gaseous CCl2BrI, name: bromodichloroiodomethane | binary-encounter-Bethe (BEB) theory on G0W0 levels//ωB97X-D3(BJ) (remark: not checked against measurements) | total electron impact ionisation cross-section at 100 eV: 16.9 Å² | total electron impact ionisation cross-section at 200 eV: 12.7 Å² | total electron impact ionisation cross-section at 500 eV: 7.16 Å² | total electron impact ionisation cross-section at 1000 eV: 4.26 Å²
gaseous POCl2, name: dichlorooxophosphorus | binary-encounter-Bethe (BEB) theory on G0W0 levels//ωB97X-D3(BJ) (remark: not checked against measurements) | total electron impact ionisation cross-section at 100 eV: 10.5 Å² | total electron impact ionisation cross-section at 200 eV: 8.36 Å² | total electron impact ionisation cross-section at 500 eV: 4.89 Å² | total electron impact ionisation cross-section at 1000 eV: 2.96 Å²
gaseous SiMe2(OMe)2, name: dimethoxydimethylsilane | binary-encounter-Bethe (BEB) theory on G0W0 levels//ωB97X-D3(BJ) (remark: not checked against measurements) | total electron impact ionisation cross-section at 100 eV: 18.5 Å² | total electron impact ionisation cross-section at 200 eV: 14.8 Å² | total electron impact ionisation cross-section at 500 eV: 8.77 Å² | total electron impact ionisation cross-section at 1000 eV: 5.33 Å²
gaseous ScBr2(NH2), name: amidodibromoscandium | binary-encounter-Bethe (BEB) theory on G0W0 levels//ωB97X-D3(BJ) (remark: not checked against measurements) | total electron impact ionisation cross-section at 100 eV: 14.3 Å² | total electron impact ionisation cross-section at 200 eV: 10.9 Å² | total electron impact ionisation cross-section at 500 eV: 6.25 Å² | total electron impact ionisation cross-section at 1000 eV: 3.75 Å²
gaseous GeF2I2, name: difluorodiiodogermane | binary-encounter-Bethe (BEB) theory on G0W0 levels//ωB97X-D3(BJ) (remark: not checked against measurements) | total electron impact ionisation cross-section at 100 eV: 14.0 Å² | total electron impact ionisation cross-section at 200 eV: 11.0 Å² | total electron impact ionisation cross-section at 500 eV: 6.40 Å² | total electron impact ionisation cross-section at 1000 eV: 3.88 Å²
gaseous CH2=CHCN, name: acrylonitrile | binary-encounter-Bethe (BEB) theory on G0W0 levels//ωB97X-D3(BJ) (remark: not checked against measurements) | total electron impact ionisation cross-section at 100 eV: 7.82 Å² | total electron impact ionisation cross-section at 200 eV: 6.33 Å² | total electron impact ionisation cross-section at 500 eV: 3.77 Å² | total electron impact ionisation cross-section at 1000 eV: 2.30 Å²
gaseous CrOBr3, name: tribromooxochromium | binary-encounter-Bethe (BEB) theory on G0W0 levels//ωB97X-D3(BJ) (remark: not checked against measurements) | total electron impact ionisation cross-section at 100 eV: 16.3 Å² | total electron impact ionisation cross-section at 200 eV: 12.8 Å² | total electron impact ionisation cross-section at 500 eV: 7.53 Å² | total electron impact ionisation cross-section at 1000 eV: 4.57 Å²
gaseous TaCl5(NH3), name: amminepentachlorotantalum | binary-encounter-Bethe (BEB) theory on G0W0 levels//ωB97X-D3(BJ) (remark: not checked against measurements) | total electron impact ionisation cross-section at 100 eV: 23.9 Å² | total electron impact ionisation cross-section at 200 eV: 18.5 Å² | total electron impact ionisation cross-section at 500 eV: 10.6 Å² | total electron impact ionisation cross-section at 1000 eV: 6.39 Å²